compound; symmetry; case; method; remark; result
dissociation of gas-phase SeBr(NH₂)⁺ into Se(NH₂)⁺ and Br; -; -; ωB97M-V//ωB97X-D3(BJ); "not checked against measurements; spin-contaminated"; dissociation energy (T = 0 K) 1.95 eV
Al on Ta's site in amorphous Ta40W35Si25; -; mean over sites; r2SCAN; a learned potential made the glass; "electrons lost by Al according to Bader charge analysis 1.46 e; Bader volume of Al 8.1 Å3; Al magnetic moment 0.0 μ_B; minimum interatomic distance to Al 2.55 angstrom"
3C-SiC:Bi (F-43m, 0.926% of Si sites, [Bi] = 4.5×10²⁰ cm⁻³); -; periodically repeated neutral dopants, lattice constants fixed at the undoped r2SCAN values; r2SCAN; not checked against measurements; "mean normal strain (εxx + εyy + εzz)/3 on freeing the cell 0.178 %; linear lattice strain per unit dopant concentration 3.98 Å3; calculated lattice-strain contribution to the doping-induced band gap change 0.003 eV"
wurtzite InN; -; point defect Znᵢ; r2SCAN; -; Bader charge on Zn for defect charge state q = +2 0.95 e
isolated neutral Sr–Sr atom pair; -; zero of energy at infinitely separated atoms, lowest electronic state obtained; scalar-relativistic PBE0; not checked against measurements; "pair interaction energy at an interatomic distance of 2.2 Å 4.908 eV; pair interaction energy at an interatomic distance of 2.4 Å 3.255 eV; pair interaction energy at an interatomic distance of 2.6 Å 2.338 eV; pair interaction energy at an interatomic distance of 2.8 Å 1.795 eV; pair interaction energy at an interatomic distance of 3 Å 1.258 eV; pair interaction energy at an interatomic distance of 3.25 Å 0.816 eV"
P-O acid hydrolysis step in PSG wet etching by aqueous H₃O⁺ (cluster model PO(OH)₂-OSi(OH)₃); -; 3 additional explicit H₂O, etchant at 1 mol L⁻¹, associative reaction path; ωB97M-V/SMD//B3LYP-D4; "this method missed its lab check; the change with temperature is unreliable; probably too high, as the hydronium must stay beside the bond"; "maximum Gibbs energy rise from the reactants or any minimum to a later transition state at 80 °C 135.9 kJ/mol; common logarithm of the transition-state theory (TST) rate per bond per second in 1 molar etchant at 80 °C -7.2; maximum Gibbs energy rise from the reactants or any minimum to a later transition state at 160 °C 154.1 kJ/mol; common logarithm of the transition-state theory (TST) rate per bond per second in 1 molar etchant at 160 °C -5.6"
reaction WCl₃Br₂(g) + e⁻ → WCl₃Br(g) + Br⁻(g); -; -; PBE0-D3(BJ)//ωB97X-D3(BJ); not checked against measurements; thermochemical reaction threshold ΔE(0 K) -1.12 eV
a single Ru adatom on V(110); -; -; transition-state theory on PBEsol; the same calculation in r2SCAN+rVV10 missed its lab check on barriers; "single-path hopping rate in the most favourable direction at 25 °C 1.2e+06 s⁻¹; single-path hopping rate in the most favourable direction at 100 °C 2.1e+07 s⁻¹; single-path hopping rate in the most favourable direction at 250 °C 5.3e+08 s⁻¹; single-path hopping rate in the most favourable direction at 400 °C 3.2e+09 s⁻¹"
the reaction PFO* → PO* + F* on Rh(211); -; -; harmonic transition-state theory on optB88-vdW//rev-vdW-DF2; the same calculation in rev-vdW-DF2 missed its lab check on barriers; "log10(kf/s⁻¹) at 200 °C 5.4; log10(kf/s⁻¹) at 300 °C 6.7; log10(kf/s⁻¹) at 400 °C 7.6; log10(k_rev/s⁻¹) at 300 °C, per site at unit coverages 3.7"
the aqueous equilibrium [Ce(OH)(H2O)7]³⁺ ⇌ [CeO(H2O)6]²⁺ + H2O + H⁺; -; -; ωB97M-V/SMD//B3LYP-D4 with 12 explicit outer waters; "this method missed its lab check; the method's mean absolute error on like measurements is 1.6 log units"; "pKa (25 °C) 0.6; standard-state reaction Gibbs free energy (25 °C) 3.2 kJ/mol"
amorphous HfO2 with 6.7 OH per nm²; -; "MoCl5 adsorbed on a full inhibitor layer of 3-hexyne (bound by hexyne + H* → C6H11*; 2.5 per nm²), 1.19 nm² cell"; transition-state theory on optB88-vdW//r2SCAN+rVV10; "not checked against measurements; one patch of a glass that a learned potential made; the adsorbed precursor is ionized, so this holds only at about one per cell; with estimated vibrations"; "Arrhenius parameter Ea of molecular desorption at 400 °C 0.86 eV; log10 k_des (k_des in s⁻¹) for desorption of the intact molecule at 250 °C 8.2; log10 k_des (k_des in s⁻¹) for desorption of the intact molecule at 400 °C 10.1; log10 k_des (k_des in s⁻¹) for desorption of the intact molecule at 550 °C 11.3"
CF₂/a-InGaZnO₄ with 6.9 surface OH groups per nm²; -; undissociated, 0.86 molecules/nm²; HSE06-D3//r2SCAN+rVV10; "not checked against measurements; one small patch, and a learned potential made the glass; the surface is metastable, as it has a lower form; a bond of the surface opens"; E_ads (negative for stable adsorption) -2.45 eV
perovskite SrTiO₃ with 1 Mg and 1 W both substituting for Ti per 4 formula units; -; stress-free P1̄ structure, most stable ordering found, pseudocubic frame with a ≤ b ≤ c; r2SCAN+rVV10; "not checked against measurements; its symmetry isn't settled"; "unit cell parameter a 3.909 angstrom; lattice parameter b 3.909 angstrom; c lattice parameter 3.949 angstrom; cell volume divided by the number of formula units 60.35 Å3; mean interoctahedral B–X–B bond angle 171.3 deg"
the reaction CO* → C* + O* on Mo/N-terminated β-Mo2N(001); -; -; harmonic transition-state theory on optB88-vdW//rev-vdW-DF2; the same calculation in rev-vdW-DF2 missed its lab check on barriers; "log10(kf/s⁻¹) at 200 °C 1.7; log10(kf/s⁻¹) at 300 °C 3.6; log10(kf/s⁻¹) at 400 °C 5.0; log10(k_rev/s⁻¹) at 300 °C, per site at unit coverages -5.6; log10 γ at 300 °C, γ = reaction probability per gas-surface collision 0.0"
anatase TiO2; -; (001) film strained 50% of the way to the lattice of SrVO3, space group I41/amd, the ideal anatase cell's axes a ≤ b; PBEsol; "the same calculation in r2SCAN+rVV10 missed its lab check; r2SCAN+rVV10 missed a lab check of how strain shifts anatase's soft mode"; "wavenumber of the soft transverse optical phonon polarised along a 213 cm^-1; soft-mode frequency along the b axis 213 cm^-1; soft-mode wavenumber along c 330 cm^-1; soft-mode fraction of the ionic dielectric constant along a 0.87; proportion of the ionic dielectric response along b arising from the soft phonon 0.87; fractional soft-mode contribution to ε_ion along c 1"
the gas-phase reaction InCl2(OEt) → InCl2(OH) + C2H4; -; -; PBE0-D3(BJ); not checked against measurements; "ΔH‡ (298 K), one step 236.5 kJ/mol; entropy of activation at 298 K and 1 bar (one step) 4 J/(mol K)"
Co on free-standing divacancy graphene; -; -; rev-vdW-DF2 on r2SCAN+rVV10 geometries; the same calculation in r2SCAN+rVV10 missed its lab check; "depth of the deepest binding site below the free-atom energy (positive if bound) 5.47 eV; energy at the penetration transition state, referenced to the free atom -5.91 eV; energy at the most stable site relative to an adatom on the pristine sheet -4.69 eV; ETS for penetration vs. adatom on the pristine sheet -5.13 eV"
HCN* on F-precovered Ru(0001), 7.9 F nm⁻²; -; 1.02 nm² of surface per periodic cell; rev-vdW-DF2; this method missed its lab check on clean surfaces; "adsorption energy (negative values indicate binding) -1.25 eV; ΔΔE_ads vs. clean surface (positive = weaker binding) 0.80 eV"
amorphous InGaO_x (In/Ga = 1/5); -; O atom (bonded to 3 Ga at 1.83 to 1.90 Å), pristine, quenched model 2; LAK on r2SCAN geometries; "such values missed their lab check; a learned potential made the glass"; oxygen-17 quadrupolar coupling C_Q 5.29 MHz
e + SOF₄ → O + SF₄+ + 2e (dissociative ionization, gas phase); -; -; CCSD(T)//ωB97X-D3(BJ); not checked against measurements; thermochemical reaction threshold ΔE(0 K) 15.47 eV
4-layer WSe₂ slab with the stacking sequence AbA BcB AbA BcB; -; stacking read from the bottom up, capitals denote anions, doped in a symmetric double-gate geometry, carrier temperature 300 K, ions clamped, steps taken as upper minus lower vacuum after extrapolating each to halfway between the outermost atomic planes; rev-vdW-DF2 with spin-orbit coupling; the same calculation in r2SCAN+rVV10 missed its lab check; electrostatic potential difference across the stack at an electron concentration of 3×10¹³ cm⁻² -32.0 mV
gas-phase oxidative addition MoCp(CO)(NO) + CH3CH2I → Mo(C2H5)CpI(CO)(NO); -; -; PBE0-D3(BJ)//ωB97X-D3(BJ) (ωB97X-V for some structures); the same calculation in ωB97M-V missed its lab check on transition metals' reaction enthalpies; heat of reaction ΔH at 298 K -160.1 kJ/mol
gas-phase reaction WO2Cl2 → WO2Cl + Cl; -; -; RPBE//PBE0-D3(BJ); -; ΔH_rxn at 298 K 426.9 kJ/mol
α-cristobalite SiO₂(101) slab bearing 4.9 single silanols (≡Si-OH) per square nanometer of surface; -; "band of the Hf-N stretch of N bonded to two C and Hf (mixed with the rock of CH3 bonded to C; skeletal bend at N bonded to two C and Hf; the highest in wavenumber of 3 such; one mode per cell) at the reacting site after the step O-H* + Hf(NEtMe)4 → O-Hf(NEtMe)3* + HNEtMe, cell covering 1.6 square nanometres"; rev-vdW-DF2; the product may have lower forms; average length of the stretching bonds 2.029 angstrom
reaction ZrBr₂(g) + e⁻ → ZrBr(g) + Br⁻(g); -; -; r2SCAN-D4//ωB97X-D3(BJ); "not checked against measurements; a ground state's spin is unsure"; thermochemical reaction threshold ΔE(0 K) 1.32 eV
gas-phase reaction PMe2(tBu) → PMe2 + tBu; -; -; CCSD(T)//PBE0-D3(BJ); -; bond dissociation enthalpy at 298 K 280.6 kJ/mol
trigonal W₂C; P3̄1m, #162; cobalt hopping between interstitial positions; HSE06 on r2SCAN geometries; "not checked against measurements; a hybrid on so coarse a k-mesh is unreliable in a metal"; Em (3D) 2.09 eV
single Ni adatom on monolayer MoS2 under 1.5% of biaxial tension; -; -; rev-vdW-DF2; "the same calculation in r2SCAN+rVV10 missed its lab check on metal adatoms; the program warned about an electronic state"; atomic adsorption energy with respect to the isolated atom (negative means binding) -3.483 eV
BH₃ on unpassivated CoSi₂(111), Si-Co-Si trilayer-terminated; -; undissociated, 0.91 molecules/nm²; r2SCAN+rVV10; "not checked against measurements; counts from the monomer, though the vapour can be largely dimers"; E_ads (negative for stable adsorption) -1.67 eV
clean Cu(111) vs. methylated amorphous SiO₂ as a proxy for SiOCH, with Si-CH₃ and OH densities of 2.8 and 1.4 nm⁻²; -; "initial uptake of pentakis(dimethylamido)tantalum after the inhibitor butanethiol (100 Pa; a full layer wherever it stays), precursor partial pressure 10 Pa"; transition-state theory on rev-vdW-DF2//r2SCAN+rVV10 (no better than guessing on published processes); "this method missed its lab check on sticking probabilities; first steps on ideal surfaces, not a film's selectivity; one patch of a glass that a learned potential made; the limits are for a further step that takes 1 s or no time; the slab may have a lower form; this approach missed its lab check on selectivity; uptake on Cu(111) is rough"; "lower bound on the base-10 logarithm of the uptake rate on Cu(111) relative to SiOCH at 150 °C -44.9; lower bound on the base-10 logarithm of the uptake rate on Cu(111) relative to SiOCH at 250 °C -39.9; upper bound on log10 of the uptake-rate ratio, Cu(111) to SiOCH, at 150 °C -35.0; upper bound on log10 of the uptake-rate ratio, Cu(111) to SiOCH, at 250 °C -29.4"
SiBrCl3 adsorbed on Si-terminated NbSi2(10-12); -; -; detailed balance with unit sticking on rev-vdW-DF2; this method missed its lab check on binding energies; "log10 of the desorption rate constant in s⁻¹ at 200 °C 12.5; log10 of the desorption rate constant in s⁻¹ at 300 °C 13.1; log10 of the desorption rate constant in s⁻¹ at 400 °C 13.5"
reaction CH₃CCH* + O* → CH₃CC* + OH* on the Mo(321) surface; -; -; harmonic transition-state theory on optB88-vdW//rev-vdW-DF2; the same calculation in rev-vdW-DF2 missed its lab check on barriers; "common logarithm of the rate constant of the forward reaction in s⁻¹ per site, at 200 °C and unit coverages -1.8; common logarithm of the rate constant of the forward reaction in s⁻¹ per site, at 300 °C and unit coverages 0.8; common logarithm of the rate constant of the forward reaction in s⁻¹ per site, at 400 °C and unit coverages 2.6; log10(k_rev/s⁻¹) at 300 °C, per site at unit coverages 4.5"